ZrF₄ (β polymorph), (100) surface, ligand transfer F* + SiHCl(CH3)2 → H* + SiFCl(CH3)2, which hands H to a top Zr atom (originally bonded to 6 F), 1.54 nm² cell by r²SCAN+rVV10 -> H-Zr distance at the transition state (a bond that the reaction forms) 1.91 Å, Si-F distance at the transition state (a bond that the reaction forms) 1.90 Å, Si-H distance at the transition state (a bond that the reaction breaks) 1.72 Å, F-Zr distance at the transition state (a bond that the reaction breaks) 2.08 Å, lower bound on the transition state's imaginary frequency 83 cm-1